DFT results

orthorhombic Al2In5Sb7 in Imm2, neutral v_Sb (site 2 of 4), vs. pure elements, 28 atoms/cell; SG4 (remark: doubtful: it includes the strain energy of another functional's geometry); formation energy 2.76 eV
triclinic InNaSb in P1, neutral v_In (9-fold site), vs. pure elements, 36 atoms/cell; DFT (PBEsol) (remark: doubtful); formation energy 0.97 eV
trigonal Cu2GeSnY2 in P3m1, neutral v_Y (site 1 of 2), vs. pure elements, 24 atoms/cell; DFT (PBEsol); formation energy 3.48 eV
tetragonal AlV2 in I4/mmm, neutral vanadium-on-Al antisite, Al-rich environment, 27 atoms per supercell; SCAN+rVV10 (remark: doubtful: it includes the strain energy of another functional's geometry); formation energy 1.14 eV